Simulation summary

[B3LYP-D4/C-PCM] transition state in the aqueous cleavage of the Si-Si bond of Si(SiH3)3-SiH3 (a cluster model of silicon) by HF2⁻ with NH4⁺, 3 further explicit waters, etchant at 1 mol/L, its parts already together, direct path with no adduct; at this point: Si-F forms, Si-Si breaks and H transfer: Si-Si distance (bond to the leaving group) = 3.259 Å, magnitude of the imaginary frequency = 74 cm-1, Si-F distance (forming bond) = 1.714 Å, angle between the forming bond and the bond to the leaving group = 178 degrees
[B3LYP-D4/C-PCM] first transition state in the aqueous cleavage of the Si-Si bond of Si(OH)3-SiH2BH3⁻ (a cluster model of boron-doped silicon) by water, 3 further explicit waters, in pure water, associative path; at this point: Si-O forms and 2 H transfers: Si-Si distance (bond to the leaving group) = 2.369 Å, magnitude of the imaginary frequency = 589 cm-1, Si-O distance (forming bond) = 1.871 Å, angle between the forming bond and the bond to the leaving group = 91 degrees
[B3LYP-D4/C-PCM] intermediate in the aqueous cleavage of the Si-Si bond of Si(SiH3)(OH)2-SiH3 (a cluster model of silicon) by water, 2 further explicit waters, in pure water, direct path with no adduct; at this point: with the bond broken and a new group on the center: Si-Si distance (bond to the leaving group) = 4.093 Å
[B3LYP-D4/C-PCM] intermediate in the aqueous oxidation of the Si-Si bond of SiH3-SiH3 (a cluster model of silicon) by HO2⁻, 1 further explicit water, etchant at 1 mol/L, multistep oxidation; at this point: with the bond whole: Si-Si distance (bond to the leaving group) = 2.351 Å
[B3LYP-D4/C-PCM] third transition state in the aqueous cleavage of the Si-Si bond of Si(OH)3-Si(GeH3)3 (a cluster model of SiGe) by OH⁻, 3 further explicit waters, etchant at 1 mol/L, associative path; at this point: H transfer: Si-Si distance (bond to the leaving group) = 3.899 Å, magnitude of the imaginary frequency = 1551 cm-1
[B3LYP-D4/C-PCM] the second transition state in the aqueous oxidation of the Si-Si bond of SiH2(SiH3)-SiH3 (a cluster model of silicon) by HO2⁻, 6 further explicit waters, etchant at 1 mol/L, multistep oxidation; at this point: Si-O forms, Si-Si breaks and O-O breaks: Si-Si distance (bond to the leaving group) = 2.472 Å, magnitude of the imaginary frequency = 540 cm-1, Si-O distance (forming bond) = 2.565 Å, angle between the forming bond and the bond to the leaving group = 41 degrees
[B3LYP-D4/C-PCM] third transition state in the aqueous cleavage of the Si-Si bond of SiF3-SiH3 (a cluster model of silicon) by OH⁻ with N(CH3)4⁺, 3 further explicit waters, etchant at 1 mol/L, its parts already together, associative path; at this point: 2 H transfers: Si-Si distance (bond to the leaving group) = 4.927 Å, magnitude of the imaginary frequency = 1102 cm-1
[B3LYP-D4/C-PCM] second intermediate in the aqueous cleavage of the Si-Si bond of Si(SiH3)2F-SiH3 (a cluster model of silicon) by water (helped by NH3), 3 further explicit waters, etchant at 1 mol/L, associative path; at this point: with the bond broken and a new group on the center: Si-Si distance (bond to the leaving group) = 3.974 Å, Si-O distance (new bond) = 1.647 Å, angle between the new bond and the bond to the leaving group = 74 degrees
[B3LYP-D4/C-PCM] the third transition state in the aqueous cleavage of the Si-Si bond of Si(OH)2-Si on an edge of a ten-atom cage cut from silicon and capped with H, as on a (100) face (a cluster model of silicon) by water (helped by NH3), 3 further explicit waters, etchant at 1 mol/L, associative path; at this point: H transfer: Si-Si distance (bond to the leaving group) = 4.201 Å, magnitude of the imaginary frequency = 1126 cm-1
[B3LYP-D4/C-PCM] fifth intermediate in the aqueous cleavage of the Si-Si bond of SiF3-SiH3 (a cluster model of silicon) by NH2O⁻, 3 further explicit waters, etchant at 1 mol/L, associative path; at this point: with the bond broken and a new group on the center: Si-Si distance (bond to the leaving group) = 5.602 Å